When ZnPbO2 (P4mm, no. 99) is calculated with rVV10 (remark: doubtful), the hole mass (harmonic mean over directions) is 0.884 m_e.
We ran PBEsol on Cs3Cl2Br (Immm, no. 71) (ε_[100] = -2.4%, uniaxial) (remark: doubtful) and found that its hole mass (harmonic mean over directions) is 1.572 m_e.